{"formula": "Pt2SSe", "sg": "P-4m2", "case": "-2% uniaxial strain along [110]", "xc": "SG4", "E(ε) − E(0) [meV atom⁻¹]": 0.732, "uniaxial stress σ (positive in tension) [GPa]": -0.574}
{"formula": "HfSnSe4", "sg": "C2/m", "case": "cell parameters taken from HfSnS4", "xc": "HSE06+D3(BJ)", "calculated band gap Eg [eV]": 0.00}
{"formula": "Ti2NbTe2", "sg": "I4/mmm", "xc": "vdW-DF2", "near-Fermi-level density of states (DOS, window half-width ≈ 0.2 eV) [states/eV per atom]": 0.708}
{"formula": "α-WC", "case": "+2.4% strain along the [0001] axis, no transverse cell relaxation", "xc": "optPBE-vdW", "remark": "without LO-TO splitting", "highest Γ-point phonon frequency [1/cm]": 565}